DFT results

With DFT-r2SCAN, we obtain for PdNiGeSi (space group Pmc21) a density of states within about 0.2 eV of the Fermi energy of 0.242 states/eV per atom.
With DFT-r2SCAN, we obtain for a neutral Nb vacancy (site 2 of 5) in Nb14MoRh (space group P4/mmm) (32-atom cell) a mean outward relaxation of the nearest neighbours around the defect of -0.088 Å and a greatest distance moved by any host atom of 0.091 Å.
Calculations on the monoclinic Ni3Pt4W2(1 0 0) surface (space group C2/m) (8.1 Å thick film) with DFT-PBEsol yield a surface energy of 3.24 J/m².
With DFT (LDA), we obtain for the orthorhombic Ni2Pd4Ge2Si(0 1 0) surface (space group Amm2) (16.3 Å thick film) (remark: doubtful: it includes the strain energy of another functional's geometry) a surface energy of 1.93 J/m².
With DFT-r2SCAN, we obtain for monoclinic AgAuGe4P4 (space group P2/c) an enthalpy of formation of 0.19 eV atom⁻¹.
Calculations on the (100) surface of Cs2Te3 (space group Immm) (4.4 Å film) with DFT (LDA) yield a valence band maximum below the vacuum level of 3.52 eV.
Calculations on In substituting for Sn (next to 2 S and 4 Se) in Sn3GeS3Se5 (space group Pm) (1 in 6) with rVV10 (remark: doubtful: it relaxed to a cell whose proportions differ from the given one's by over 8%) yield a theoretical energy gap between occupied and unoccupied states of 0.000 eV.
With DFT-HSE06, we obtain for a neutral Fe-on-Al antisite in FeAlSi (space group I4mm) (27-atom cell) a density of states within about 0.4 eV of the Fermi energy of 0.127 states/eV per atom, a spin polarization near the Fermi level of 6.55 %, a M_tot per cell of 10 μ_B and a highest spin moment of any atom of 2.402 μ_B.
With mTASK, we obtain for Ar_i× in triclinic HgAuKS2 (space group P-1) (30-atom simulation cell) a theoretical largest energy gap near the Fermi level of 2.703 eV and a theoretical energy gap between occupied and unoccupied states of 2.703 eV.
With r2SCAN+SOC, we obtain for the monoclinic SnPd2BaSb(0 1 0) surface (space group P2_1/m) (4.7 Å thick film) a density of states within about 0.2 eV of the Fermi energy of 0.712 states/eV per atom.
Calculations on v_Cr× in rhombohedral MnCr3Hf2 (space group R-3m) (24-atom simulation cell) with DFT-HSE06 yield a density of states within about 0.4 eV of the Fermi energy of 0.609 states/eV per atom.
With DFT-PBEsol, we obtain for orthorhombic Ni2Cu2Au5 (space group Imm2) a crystal density of 15.81 g/cm^3, an average nearest-neighbor distance of 2.638 Å, a unit-cell edge length a of 3.612 Å, a unit-cell parameter b of 8.480 Å, a cell length c of 8.428 Å and an average distance between Cu and its 12 nearest neighbours of 2.722 Å.
Calculations on the cubic MnCs2Cl6(1 1 0) surface (space group Fm-3m) (14.3 Å thick film) with DFT-PBEsol yield a surface energy of 0.11 J/m².
With DFT-r2SCAN, we obtain for the tetragonal Pd5Rh(1 1 0) surface (space group P4/mmm) (5.8 Å thick film) a work function Φ of 5.05 eV.
Calculations on v_Fe× (7-fold site) in monoclinic Ga2Fe7Sc3 (space group C2/m) (36-atom simulation cell) with r2SCAN+rVV10 yield a density of states within about 0.4 eV of the Fermi energy of 0.644 states/eV per atom, a spin polarization near the Fermi level of -33.90 %, a M_tot per cell of 39 μ_B and a highest spin moment of any atom of 2.712 μ_B.
With HSEsol, we obtain for Mg_Al (site 3 of 4) in monoclinic ordered Ga0.375Al0.625N (space group Pm) (1/10 substitution) (remark: doubtful) a M_tot per cell of 0.262 μ_B and a highest spin moment of any atom of 0.059 μ_B.
With mBEEF, we obtain for v_Si× (next to 4 Mo, 1 Nb and 5 Si) in tetragonal Mo2WNbSi8 (space group I4/mmm) (24-atom simulation cell) a density of states within about 0.4 eV of the Fermi energy of 0.354 states/eV per atom.
With DFT (LDA), we obtain for Sn_Bi in tetragonal Ti2BiNaO6 (space group P4mm) (1/4 substitution) a M_tot per cell of 1 μ_B and a highest spin moment of any atom of 0.592 μ_B.
Calculations on orthorhombic SnCdAsP (space group I2_12_12_1) with SevenNet-0 (machine-learned potential) yield an enthalpy of formation of -0.13 eV atom⁻¹.
Calculations on Mg_V in body-centered cubic V (1/32 substitution) with DFT-r2SCAN yield a density of states within about 0.4 eV of the Fermi energy of 1.474 states/eV per atom.
Calculations on tetragonal PdZrSc2 (space group P4/mmm) with DFT-PBEsol yield a density of states within about 0.4 eV of the Fermi energy of 1.061 states/eV per atom.
Calculations on the tetragonal Co4ZrGe6(1 0 0) surface (space group I-42m) (9.2 Å thick film) with DFT-PBEsol yield a density of states within about 0.2 eV of the Fermi energy of 0.687 states/eV per atom.
With HSE06+D3, we obtain for a nanosheet of monoclinic ordered In0.75Ga0.25Te0.5Se0.5 (space group Pm) (2 monolayers) an energy of cleavage of 0.17 J/m².
Calculations on orthorhombic AgMgBa (space group Pnma) with DFT-HSE06 (remark: doubtful: it includes the strain energy of another functional's geometry) yield an enthalpy of formation of -0.20 eV atom⁻¹.